Li8HfO6 (space group R-3), +3% uniaxial strain along [0001] by PBE -> volume 9.1 Å³/atom